Calculated properties

Formula & Space group & Method & Result \\
\hline
Zr2TiPd & Cmcm & DFT-r2SCAN & current spin polarization P (majority minus minority) 0.00 %; smallest principal value of the plasma frequency tensor 2.15 eV; highest Drude plasma frequency along any direction 2.41 eV; resistivity–mean free path product 23.5 10⁻¹⁶ Ω m²; ρλ figure of merit along the optimum axis 19.9 10⁻¹⁶ Ω m²; ρλ along the worst axis 26.1 10⁻¹⁶ Ω m² \\
Ag3Zn3In & I4mm & DFT-r2SCAN & current spin polarization P (majority minus minority) 0.00 %; smallest principal value of the plasma frequency tensor 6.64 eV; highest Drude plasma frequency along any direction 8.06 eV; resistivity–mean free path product 11.5 10⁻¹⁶ Ω m²; ρλ figure of merit along the optimum axis 10.4 10⁻¹⁶ Ω m²; ρλ along the worst axis 14.4 10⁻¹⁶ Ω m² \\
KMoO3 & Pm-3m & r2SCAN+rVV10 & current spin polarization P (majority minus minority) 3 %; root-mean-square band velocity at EF 7.55 10⁵ m/s; smallest principal value of the plasma frequency tensor 5.14 eV; resistivity–mean free path product 14.0 10⁻¹⁶ Ω m²; ρλ figure of merit along the optimum axis 14.0 10⁻¹⁶ Ω m²; ρλ along the worst axis 14.0 10⁻¹⁶ Ω m² \\
GaAl4 & R-3m & DFT-r2SCAN & current spin polarization P (majority minus minority) 0.00 %; smallest principal value of the plasma frequency tensor 11.21 eV; highest Drude plasma frequency along any direction 11.37 eV; resistivity–mean free path product 5.9 10⁻¹⁶ Ω m²; ρλ figure of merit along the optimum axis 5.9 10⁻¹⁶ Ω m²; ρλ along the worst axis 6.0 10⁻¹⁶ Ω m² \\
Mo2As & P4/nmm & DFT-r2SCAN & current spin polarization P (majority minus minority) 0.00 %; smallest principal value of the plasma frequency tensor 0.67 eV; highest Drude plasma frequency along any direction 2.98 eV; resistivity–mean free path product 31.6 10⁻¹⁶ Ω m²; ρλ figure of merit along the optimum axis 21.9 10⁻¹⁶ Ω m²; ρλ along the worst axis 279.9 10⁻¹⁶ Ω m² \\
V5ReH3 & Cm & DFT-r2SCAN & current spin polarization P (majority minus minority) 0.00 %; smallest principal value of the plasma frequency tensor 3.55 eV; highest Drude plasma frequency along any direction 4.01 eV; resistivity–mean free path product 20.1 10⁻¹⁶ Ω m²; ρλ figure of merit along the optimum axis 17.8 10⁻¹⁶ Ω m²; ρλ along the worst axis 23.5 10⁻¹⁶ Ω m² \\
In2Sn2Sb3 & R-3m & DFT-r2SCAN & current spin polarization P (majority minus minority) 0.00 %; smallest principal value of the plasma frequency tensor 5.62 eV; highest Drude plasma frequency along any direction 5.99 eV; resistivity–mean free path product 15.4 10⁻¹⁶ Ω m²; ρλ figure of merit along the optimum axis 14.8 10⁻¹⁶ Ω m²; ρλ along the worst axis 16.7 10⁻¹⁶ Ω m² \\
As3Te4 & R-3m & DFT-r2SCAN & current spin polarization P (majority minus minority) 0.00 %; smallest principal value of the plasma frequency tensor 5.82 eV; highest Drude plasma frequency along any direction 7.13 eV; resistivity–mean free path product 11.8 10⁻¹⁶ Ω m²; ρλ figure of merit along the optimum axis 10.8 10⁻¹⁶ Ω m²; ρλ along the worst axis 14.5 10⁻¹⁶ Ω m² \\
rock-salt ScS & Fm-3m & DFT-r2SCAN & current spin polarization P (majority minus minority) 0.00 %; smallest principal value of the plasma frequency tensor 6.71 eV; highest Drude plasma frequency along any direction 6.71 eV; resistivity–mean free path product 8.6 10⁻¹⁶ Ω m²; ρλ figure of merit along the optimum axis 8.6 10⁻¹⁶ Ω m²; ρλ along the worst axis 8.6 10⁻¹⁶ Ω m² \\
Ba2Ti3Nb5O12 & P4mm & DFT-r2SCAN & current spin polarization P (majority minus minority) 0.00 %; smallest principal value of the plasma frequency tensor 1.41 eV; highest Drude plasma frequency along any direction 2.47 eV; resistivity–mean free path product 31.6 10⁻¹⁶ Ω m²; ρλ figure of merit along the optimum axis 26.2 10⁻¹⁶ Ω m²; ρλ along the worst axis 53.8 10⁻¹⁶ Ω m² \\
Au4Hg3Zn & P4/mmm & DFT-r2SCAN & current spin polarization P (majority minus minority) 0.00 %; smallest principal value of the plasma frequency tensor 7.53 eV; highest Drude plasma frequency along any direction 7.88 eV; resistivity–mean free path product 10.9 10⁻¹⁶ Ω m²; ρλ figure of merit along the optimum axis 10.8 10⁻¹⁶ Ω m²; ρλ along the worst axis 11.0 10⁻¹⁶ Ω m² \\
CsTi3Te3 & P63/m & r2SCAN+rVV10 & current spin polarization P (majority minus minority) 100 %; root-mean-square band velocity at EF 2.37 10⁵ m/s; smallest principal value of the plasma frequency tensor 0.53 eV; resistivity–mean free path product 92.5 10⁻¹⁶ Ω m²; ρλ figure of merit along the optimum axis 40.5 10⁻¹⁶ Ω m²; ρλ along the worst axis 257.9 10⁻¹⁶ Ω m² \\